DFT results

When GdTlS2 (R-3m, rhombohedral) is calculated with DFT (r2SCAN), the maximum local spin moment is 7.001 Bohr magnetons.